According to PBEsol, spinel ZnGa2O4 (space group Fd-3m, no. 227) (+0.5% biaxial strain in the (001) plane) has a CBM effective mass of 0.23 mₑ.
According to PET-OMat-S (machine-learned potential), hexagonal Mg3La3Pt2Pd (space group P-62m, no. 189) has an elastic tensor component C44 of 29.58 GPa, a Poisson's ratio from the Hill-averaged bulk and shear moduli of 0.348, a polycrystalline P-wave velocity of 3.511 km s⁻¹, a shear sound speed (polycrystalline) of 1.693 km s⁻¹ and a Debye temperature ΘD from the average sound velocity of 196.7 K.